First-principles data

a learned potential, harmonic, on a structure that the potential relaxed and DFT didn't predicts that TiSnF6 (space group R-3) has a lowest Γ-point optical phonon frequency from a machine-learned potential (negative if imaginary) of 27 cm-1, a highest zone-centre mode wavenumber from an ML force field neglecting LO/TO splitting of 622 cm-1, a MLIP-predicted frequency of the softest cell-doubling mode (negative for an unstable mode) of -92 cm-1, an imaginary soft-mode frequency from an ML potential (most negative value, 0 if none) of -92 cm-1 and a highest phonon frequency from a machine-learned interatomic potential of 708 cm-1.
a learned potential, harmonic, on a structure that the potential relaxed and DFT didn't predicts that orthorhombic Ag (space group No. 53) has a lowest Γ-point optical phonon frequency from a machine-learned potential (negative if imaginary) of -11 cm-1, a highest zone-centre mode wavenumber from an ML force field neglecting LO/TO splitting of 187 cm-1, a MLIP-predicted frequency of the softest cell-doubling mode (negative for an unstable mode) of -5 cm-1, an imaginary soft-mode frequency from an ML potential (most negative value, 0 if none) of -11 cm-1 and a highest phonon frequency from a machine-learned interatomic potential of 194 cm-1.